DFT results

r2SCAN meta-GGA predicts that barium fluosilicate [R-3, No. 148] has a density of 4.304 g/cm³, a mean distance to the nearest neighbour of 1.827 Å, a lattice constant a of 5.145 Å, a lattice constant c of 14.11 Å and a mean distance from the Ba site to its 6 nearest neighbours of 2.757 Å. Measurements on BaSiF6 (R-3m) find a density of 4.29 g/cm³ (294 K). DFT-LDA gives NiAs-type IrSn [P63/mmc] (at 12 GPa) a density of states within about 0.2 eV of the Fermi level of 0.349 states/eV per atom and a mean Fermi velocity of 8.562 10⁵ m/s. HSE06+BSE gives tellurium(IV) oxide [P4$_{2}$/mbc, No. 135] a reflectance at 589 nm of 16.15 % and a refractive index at 589 nm of 2.344. In the lab, TeO2 (phase not stated) shows a refractive index of 2.35 (visible). PET-OMat-S (machine-learned potential) gives MnNi$_{5}$Fe$_{2}$ [I4/mmm, No. 139] a shear modulus (Hill average) of 85.05 GPa, a Young's modulus (Hill average) of 218.5 GPa, an elastic constant C11 of 219.4 GPa, an elastic constant C12 of 132.3 GPa, an elastic constant C13 of 141.3 GPa and an elastic constant C33 of 261.3 GPa. RS-DDH predicts that Ca$_{3}$In$_{2}$O$_{6}$ [I4/mmm, No. 139] (at 12 gigapascals) has a computed smallest direct gap of 4.443 eV and a median energy of the optical transitions of 10.46 eV. PET-MAD-S 1.6 (machine-learned potential) gives RbAgPtF$_{6}$ [P312, No. 149] an energy of formation of -1.9 eV per atom. r²SCANh gives ordered Ba$_{0.8}$Ca$_{0.2}$Te [R-3m, No. 166] a computed band gap of 2.4 eV. DFT (PBEsol) predicts that SrTe$_{3}$ [P-42$_{1}$m, No. 113] has a volume of 31 Å³ per atom. SevenNet-l3i5 (machine-learned potential) gives Co$_{6}$SiSb [P4/mmm, No. 123] (under uniaxial strain of -1.5% in the [001] direction) a volume of 12 Å³ per atom. SevenNet-l3i5 (machine-learned potential) predicts that monoclinic PbPtO4 [P2/m, No. 10] has a volume of 13 Å³ per atom. MACE-MPA-0 (machine-learned potential) gives Ti$_{2}$Nb$_{4}$Ni$_{9}$ [P-1, No. 2] a lowest optical phonon at the zone centre (negative if imaginary) of 86.22 cm⁻¹. MGGAC gives Ag$_{2}$MgGeS$_{2}$Se$_{2}$ [Fmm2, No. 42] (remark: doubtful) a hole mass (harmonic mean over directions) of 0.933 m_e. DFT (PBEsol) predicts that Pb$_{6}$CdSTe$_{6}$ [R3m, No. 160] has an energy of formation of -0.4 eV per atom. DD-RSH-CAM predicts that MgCdSe2 [P-4m2] has a computed smallest direct gap of 3.050 eV. HSE06 hybrid DFT predicts that Zn6SSeTe4 [Cm] has a computed band gap of 2.1 eV. PET-OMat-S (machine-learned potential) gives MnMo$_{7}$ [P4/mmm, No. 123] an elastic constant C44 of 88.23 GPa, a Poisson's ratio (Hill average) of 0.302, a longitudinal speed of sound in a polycrystal of 5.983 km/s, a transverse speed of sound in a polycrystal of 3.187 km/s and an elastic Debye temperature of 427.8 K. r2SCAN meta-GGA predicts that LaIr$_{2}$Ga$_{2}$ [P4/nmm, No. 129] has an energy of formation of -0.8 eV per atom. MACE-MPA-0 (machine-learned potential) predicts that B20 RuGe [P213] has an energy of formation of -0.3 eV per atom. r2SCAN meta-GGA gives La2InO2 [I4/mmm] (+1.6% biaxial strain in the (001) plane, other dimensions held) a computed band gap of 0.0 eV. PET-OMat-S (machine-learned potential) gives Ir$_{5}$Pd [P4/mmm, No. 123] a lowest optical phonon at the zone centre (negative if imaginary) of 70.65 cm⁻¹. vdW-DF2 gives zinc fluorotitanate [Fm-3m, No. 225] a Poisson's ratio (Hill average) of 0.333, a longitudinal speed of sound in a polycrystal of 6.378 km/s, a transverse speed of sound in a polycrystal of 3.193 km/s and an elastic Debye temperature of 426.5 K. r²SCAN+D3(BJ)-ATM gives cubic barium metatitanate a lowest optical phonon at the zone centre (negative if imaginary) of -213.1 cm⁻¹, a mean electronic relative permittivity of 6.034, a long-wavelength refractive index (mean over directions) of 2.456 and a birefringence (extraordinary less ordinary index) of 0.000. Experimentally, BaTiO3 (Pm-3m) has a refractive index of 2.4 (cubic perovskite, single crystal, paraelectric phase). Experimentally, BaTiO3 (P4mm) has an electronic permittivity of 5.8 (from n squared). Experimentally, BaTiO3 (tetragonal, P4mm) has a size of the birefringence of 0.072 (single crystal, at 546.1 nm). DFT (PBEsol) gives Ba$_{2}$CoOsO$_{6}$ [P4/mmm, No. 123] (P4/mmm ordered phase, 67% dissimilar pairs) a net moment of 0.4 μB per atom. r2SCAN meta-GGA gives NiV$_{2}$S$_{4}$ [C2/m, No. 12] (cell parameters taken from NiAl$_{2}$S$_{4}$) (remark: doubtful) a Poisson's ratio (Hill average) of 0.225, a longitudinal speed of sound in a polycrystal of 5.931 km/s, a transverse speed of sound in a polycrystal of 3.535 km/s and an elastic Debye temperature of 456.5 K.